DFT results

Q: What does r²SCAN give for Ca2Ni3PdAs4 (P-4m2)?
A: The Ca-3d N(EF) per eV per Ca atom is 0.25, the Ni-3d N(EF) per eV per Ni atom is 0.68, the Pd-4d N(EF) per eV per Pd atom is 0.44, the As-4s N(EF) per eV per As atom is 0.054 and the As-4p N(EF) per eV per As atom is 0.41.

Task: estimate the r²SCAN result for CoFeTa (Imma).
Answer: Ta-5d N(EF) per eV per Ta atom 1.58, Fe-3d N(EF) per eV per Fe atom 0.73 and Co-3d N(EF) per eV per Co atom 0.84

Q: What does r²SCAN give for Zr2Ti4Zn3C3 (C2/c)?
A: The Zr-4d N(EF) per eV per Zr atom is 0.61, the Ti-3d N(EF) per eV per Ti atom is 0.76, the Zn-3d N(EF) per eV per Zn atom is 0.016 and the C-2p N(EF) per eV per C atom is 0.11.

Q: What does r²SCAN give for Zr2NiAs2 (P63/mmc)?
A: The Zr-4d N(EF) per eV per Zr atom is 0.31, the Ni-3d N(EF) per eV per Ni atom is 0.079, the As-4s N(EF) per eV per As atom is 0.003 and the As-4p N(EF) per eV per As atom is 0.027.